Computed values

When the dissociative attachment of a free electron to RhI2 (gas phase, products RhI⁻ and I) is calculated with B2GP-PLYP-D3(BJ)//ωB97X-D3(BJ) (remark: not checked against measurements; a ground state's spin is unsure), the reaction threshold energy from thermochemistry at 0 K is 0.17 eV.